Calculated properties

| crystal | symmetry | case | method | remark | result |
|---|---|---|---|---|---|
| titanium platinum nickel germanide TiPtNi₂Ge₂ | #99 | - | r2SCAN | - | bulk modulus 177 GPa |
| Al₇PAs₂Sb₄ | #160 | at 2 GPa | PBEsol+D3 | - | calculated smallest direct gap 0.461 eV |
| ordered InAs₀.₅P₀.₅ | #123 | +1.5% shear strain between [001] and [110] | rVV10 | doubtful | mean Fermi velocity 6.353 10⁵ m/s |
| MnFe2PtPd2 | C2/m | on the lattice of MnFe2PtNi2 | PBEsol | - | mean distance to the nearest neighbour 2.523 Å; mean distance from the Pd site to its 12 nearest neighbours 2.569 Å |
| Rb2GeBr2I2 | I4/mmm | +2% biaxial strain in the (001) plane | LDA (VWN) | - | calculated smallest direct gap 1.328 eV |
| M'-gadolinium orthotantalate | - | - | r2SCAN | - | largest spin moment on one atom 6.751 μB |
| Fe4PtPd | F-43m | +2% uniaxial strain along [001], other dimensions held | PBEsol+DMFT | - | largest lasting moment of a d shell in the paramagnet 2.067 μB; largest instantaneous moment of a d shell 2.494 μB |
| C20H12Br2N4O4 | Cc | - | DSH | - | calculated smallest direct gap 3.596 eV |
| Ag₅Se₂Cl | #12 | +2.4% biaxial strain in the (001) plane | HSE06 | - | volume 23 Å³/atom |
| YIn2Hf3C5N | P1 | - | r2SCAN | - | density of states within about 0.4 eV of the Fermi level 0.385 states/eV per atom |
| CsLiO2 | C2/c | - | LAK | - | calculated band gap 2.8 eV |
| PtNi2Ge4 | R-3m | -1.2% biaxial strain in the (0001) plane | LDA | - | volume 15 Å³/atom |